Computed values

RhCo3Sb12 (space group R-3), As substituting for Sb (next to 1 Co, 1 Rh and 2 Sb), 1 in 24 by GGA-PBEsol → substitutional energy 0.07 eV
PtNi8 (space group I4/mmm) by GGA-PBEsol → frequency of the lowest Γ-point optical mode (negative values denote imaginary frequencies) 141.0 1/cm
cubic BP, Pt-on-B substitution, on 1 of 27 sublattice sites by SevenNet-0 (machine-learned potential) → substitutional energy 1.24 eV
Th2S2SeH2, sheet by rMS-RPBEl → E_vac − E_CBM 4.20 eV
AcTlSe2 (space group R-3m), (11-20) surface, 11.3 Å film by GGA-PBEsol → valence band maximum below the vacuum level 3.94 eV
Sb2OS2 (space group Cmc2_1) by r²SCAN → photon energy at which the absorption coefficient reaches 10 μm⁻¹ 1.977 eV, spectral reflectance at 589 nm 39.76 %, refractive index at 589 nm 4.246, extinction coefficient k at 589 nm 0.820, refractive index at 193 nm 1.305, extinction coefficient k at 193 nm 1.891 [experimental value: Sb2OS2 (kermesite, P-1): refractive index 2.75 (at 589 nm, anisotropic crystal)]
MgIn8Bi6 (space group R-3), Pb substituting for Bi, 1 in 12 by DFT-LDA (remark: doubtful: it includes the strain energy of another functional's geometry) → substitutional energy 0.08 eV
Cu4Nb4TaSi4 (space group I4/m), Ag-on-Cu substitution, on 1 of 8 sublattice sites by r²SCAN → substitutional energy 1.08 eV
stannite HgCu2SiTe4 (space group I-42m), Sn-on-Te substitution, on 1 of 16 sublattice sites by r²SCAN → substitutional energy 1.51 eV
Zn2Si2PSbAs2 (space group C2) by HSE → heat of formation -0.23 eV atom⁻¹
GeBi2Te4 (space group R-3m), Pt substituting for Ge, 1 in 4 by PBEsol+SOC → total magnetization of the cell 0.022 μB, maximum site-projected spin moment 0.000 μB
(100)-oriented Al2Ni3 surface (space group Fdd2), 8.4 Å slab by GGA-PBEsol → calculated E_gap 0.00 eV
Ti2NbTaCo4Si4 (space group Pmm2) by PET-OMat-S (machine-learned potential) → Hill shear modulus 53.57 GPa, Hill Young's modulus EH 145.7 GPa, Γ-point frequency of the computational cell's topmost phonon branch 433.4 1/cm, ν_VRH 0.359, speed of sound (longitudinal, polycrystalline) 5.740 km/s, S-wave velocity of the polycrystalline material 2.688 km/s
PdRh2 (space group P-3m1), neutral Rh-site vacancy, 27-atom supercell, Pd-rich conditions by r²SCAN → E_form 1.65 eV
Ga3Al3PAs2Sb3 (space group Cm) by MACE-MPA-0 (machine-learned potential) → volume per atom 26.0 Å^3/atom
Re2SSeTe2, sheet by HISS (remark: doubtful: the cell isn't fully relaxed) → calculated maximum gap around the Fermi energy 1.903 eV, calculated E_LUMO − E_HOMO 1.903 eV